Computed values

the first transition state in the aqueous cleavage of the Al-N bond of Al(OH)2(H2O)-NHAl(OH)2(H2O) (a cluster model of AlN) by HO2⁻ (keeping its O-O bond) (3 further explicit waters, etchant at 1 mol/L, a path on which the metal first binds the new group; at this point: Al-O forms and 2 H transfers) was studied in B3LYP-D4/C-PCM, where its r(Al–N_leaving) equals 1.970 angstrom, its imaginary frequency magnitude equals 756 cm-1, its aluminum–oxygen separation along the forming bond equals 1.966 angstrom and its attack angle relative to the bond to the leaving group equals 91 deg.
Al(CH3)3 + (CH3)3CNH2 → Al((CH3)3CNH)(CH3)2 + CH4 (protonolysis, gas phase) was studied in ωB97X-D3(BJ), where its length of the newly formed Al–N bond in the first product equals 1.78 angstrom, its Mayer bond index for the Al-N bond formed in the first product equals 1.21, its Hirshfeld partial charge on the Al atom of the first product equals 0.56 e, its H–C internuclear separation for the new bond in the second-listed product equals 1.10 angstrom and its Mayer bond order of the new H-C bond in the second product equals 1.00.